r²SCAN with semicore states predicts that a Ga atom (bonded to 4 O at 1.82 to 1.88 Å) (the lower in coupling of 2 such) in amorphous-phase InGaZnO4 (defect-free, quenched sample 1) (remark: such values missed their lab check; a learned potential made the glass) has a ⁷¹Ga quadrupole coupling constant (C_Q) of 10.7 MHz.